Calculated properties

Compound, Space group, System, Functional, Remark, Result
boron nitride, "F-43m, No. 216", "As interstitial, charge +3, no free-carrier scattering, 1e20 defects/cm³", HSE06 (partly with r²SCAN force constants) + T-matrix and Boltzmann transport, the same calculation in r2SCAN missed its lab check on dopants that give free carriers; the defect's scattering is probably a little low, "average phonon-defect relaxation rate 1/τ at 3 THz, force-constant change only 1.1 ns⁻¹; average phonon-defect relaxation rate 1/τ at 4 THz, force-constant change only 3.8 ns⁻¹; average phonon-defect relaxation rate 1/τ at 6 THz, force-constant change only 28 ns⁻¹; average phonon-defect relaxation rate 1/τ at 8 THz, force-constant change only 200 ns⁻¹; average phonon-defect relaxation rate 1/τ at 12 THz, force-constant change only 270 ns⁻¹; average phonon-defect relaxation rate 1/τ at 16 THz, force-constant change only 160 ns⁻¹"
gallium nitride, -, "substitutional Mg on the Ga site, charge -1, no free-carrier scattering, 1e20 defects/cm³", r²SCAN + T-matrix and Boltzmann transport, this method missed its lab check on dopants that give free carriers; the defect's scattering is probably a little low, "average phonon-defect relaxation rate 1/τ at 1 THz, force-constant change only 0.018 ns⁻¹; average phonon-defect relaxation rate 1/τ at 1.5 THz, force-constant change only 0.090 ns⁻¹; average phonon-defect relaxation rate 1/τ at 2 THz, force-constant change only 0.29 ns⁻¹; average phonon-defect relaxation rate 1/τ at 3 THz, force-constant change only 1.7 ns⁻¹; average phonon-defect relaxation rate 1/τ at 4 THz, force-constant change only 11 ns⁻¹; average phonon-defect relaxation rate 1/τ at 6 THz, force-constant change only 13 ns⁻¹"